{"formula": "(010) ScVO4 surface", "sg": "P2/c", "case": "5.2 Å thick", "xc": "DFT-r2SCAN", "surface energy γ [J/m2]": 0.22}
{"formula": "(111) MoO2 surface", "sg": "Fm-3m", "case": "8.5 Å thick", "xc": "HISS", "remark": "doubtful: it includes the strain energy of another functional's geometry", "surface energy γ [J/m2]": 1.32}
{"formula": "(001) IrBiO4 surface", "sg": "P21/c", "case": "11.0 Å thick", "xc": "MACE-MPA-0 (machine-learned potential)", "surface energy γ [J/m2]": 0.59}
{"formula": "(100) Ta8Mo surface", "sg": "I4/mmm", "case": "14.7 Å thick", "xc": "r²SCAN+rVV10+SOC", "remark": "doubtful: it includes the strain energy of another functional's geometry", "surface energy γ [J/m2]": 3.01}
{"formula": "(10-10) Ir2B3 surface", "sg": "P63/mmc", "case": "10.7 Å thick", "xc": "DFT-r2SCAN", "surface energy γ [J/m2]": 1.81}
{"formula": "(100) BaIrNiSi2 surface", "sg": "I-4m2", "case": "8.0 Å thick", "xc": "DFT-r2SCAN", "surface energy γ [J/m2]": 1.16}
{"formula": "AgSbSe", "sg": "Pnma", "case": "(010) surface, 8.6 Å film", "xc": "MS-B86bl", "remark": "doubtful: it includes the strain energy of another functional's geometry", "surface energy γ [J/m2]": 0.24}
{"formula": "(010) W3Ag surface", "sg": "Immm", "case": "4.4 Å thick", "xc": "DFT-r2SCAN", "surface energy γ [J/m2]": 2.31}
{"formula": "(110) Mn3Co surface", "sg": "Fm-3m", "case": "4.0 Å thick", "xc": "MEAM (force field)", "surface energy γ [J/m2]": 1.49}
{"formula": "Ni2Cu7", "sg": "P-31m", "case": "(10-10) surface, 7.5 Å film", "xc": "EAM (force field)", "surface energy γ [J/m2]": 2.43}
{"formula": "Cu2GeTe3", "sg": "Imm2", "case": "(010) surface, 18.8 Å film", "xc": "DFT-r2SCAN", "surface energy γ [J/m2]": 0.33}
{"formula": "(11-20) Ti3TaC2N2 surface", "sg": "R-3m", "case": "4.6 Å thick", "xc": "DFT-HSE06", "remark": "doubtful: it includes the strain energy of another functional's geometry", "surface energy γ [J/m2]": 3.52}
{"formula": "(10-11) Sc4HfN4 surface", "sg": "R-3m", "case": "5.5 Å thick", "xc": "MACE-MPA-0 (machine-learned potential)", "surface energy γ [J/m2]": 1.98}
{"formula": "(010) Pb3SnSe4 surface", "sg": "C2/m", "case": "8.6 Å thick", "xc": "PET-MAD-S 1.6 (machine-learned potential)", "surface energy γ [J/m2]": 0.25}
{"formula": "(010) Pt3S2Se2Te2 surface", "sg": "Cm", "case": "3.8 Å thick", "xc": "DFT-r2SCAN", "remark": "doubtful: it includes the strain energy of another functional's geometry", "surface energy γ [J/m2]": 0.43}
{"formula": "(001) CaZnSn surface", "sg": "Pnma", "case": "7.9 Å thick", "xc": "DFT-HSE06", "remark": "doubtful: it includes the strain energy of another functional's geometry", "surface energy γ [J/m2]": 0.83}